crystal  space group  case  method  lattice constant a [Å]  lattice constant b [Å]  lattice constant c [Å]  density [g/cm³]  mean distance to the nearest neighbour [Å]  shortest distance from Co to its first shell of neighbours [Å]
MnCoNi₂  #47  ε_[100] = -1%, uniaxial  PBEsol  2.437  3.523  4.937  9.060  2.427  2.437